Computed values

[PBEsol] α-cristobalite SiO2(101) with 4.9 single silanols per nm², band of the Si-O stretch of OH bonded to Hf and Si (one mode per cell) at the reacting site before the step O-HfCl3* + MeNH2 → O-HfCl2(NHMe)* + HCl (earlier: HfCl4 binds at O-H and loses Cl as HCl), 1.6 nm² cell: ⟨d⟩ of the stretching bonds = 1.685 Å
[r2SCAN+rVV10] NH2/H-terminated Si(100)-(2×1) (one of each per dimer, all NH2 on the same side of the dimer row), band of the antisymmetric Hf-N stretch of N bonded to two C and Hf (mixed with the rock of CH3 bonded to C; rock of CH3 bonded to N; one mode per cell) at the reacting site after the step N-H* + Hf(NEtMe)4 → N-Hf(NEtMe)3* + HNEtMe, 1.2 nm² cell (remark: the product may have lower forms): ⟨d⟩ of the stretching bonds = 2.056 Å, longitudinal interatomic force constant (Cartesian IFC) of the bond = 15.6 eV/Å², participation of the named motion in the band = 28 %